Calculated properties

Compound, Symmetry, Case, Functional, Remark, Highest-frequency Γ mode without LO–TO splitting [cm-1]
LaAuO2, R-3m, +1.5% biaxial strain in the (0001) plane, PBEsol, without LO-TO splitting, 638
NbRh2Al3, P4/mmm, -1% biaxial strain in the (001) plane, PBEsol, without LO-TO splitting, 400
Ta3W2Mo, #35, -, PBEsol, without LO-TO splitting, 214
GaCl (gallium(I) chloride), #12, sheared by +2.4% between the [100] and [010] axes, MACE-MPA-0+D3(BJ) (machine-learned potential), doubtful: it relaxed to a cell whose proportions differ from the given one's by over 8%; without LO-TO splitting, 327
AcCuOTe, #129, -, PBEsol, without LO-TO splitting, 396
Cu2HgSiS4, #121, -, PBEsol, without LO-TO splitting, 500
TiMo3Si2C6, P3m1, "+1.5% uniaxial strain along [0001], other dimensions held", MACE-MPA-0 (machine-learned potential), without LO-TO splitting, 642
K6O2Se, #162, -, LDA, without LO-TO splitting, 322
Be2Hg4TeSe5, #8, -, HSE06, without LO-TO splitting, 488
Sc2InN3, P-3m1, -, PBEsol, without LO-TO splitting, 615
Co2Pt2IrAl, P4mm, -, r2SCAN, without LO-TO splitting, 322
NaTl2AlF6, #225, -, SevenNet-l3i5 (machine-learned potential), without LO-TO splitting, 517
CuPt-ordered InAlP2, R3m, at 1.5 GPa, PBEsol, without LO-TO splitting, 428
Zn2HfSnO6, #146, -, r2SCAN, without LO-TO splitting, 660
Cs2KMoI6, #225, -, r2SCAN, without LO-TO splitting, 183
Fe7Al2, #164, (0001) plane strained biaxially by +3.6%, r2SCAN, without LO-TO splitting, 340
AgZnAsSe4, #82, -, r²SCAN+D3(BJ)-ATM, without LO-TO splitting, 283
TiTaNbAl5, #123, -, HSE06, without LO-TO splitting, 333
Cd4MgS5, #160, -, PET-OMat-S (machine-learned potential), without LO-TO splitting, 353
ZnGaAlSeTe3, #1, -, PBEsol, without LO-TO splitting, 336
Mg2CuSn, P4/mmm, -, HSE06, doubtful: it relaxed to a cell whose proportions differ from the given one's by over 8%; without LO-TO splitting, 265
Ba2Cu3S5, Cmmm, "+3% biaxial strain in the (001) plane, other dimensions held", PET-MAD-S 1.6 (machine-learned potential), without LO-TO splitting, 337
ScAu4Sn, P6/mmm, -, HSE06, without LO-TO splitting, 235
FrK2F3, #164, -, r2SCAN, without LO-TO splitting, 271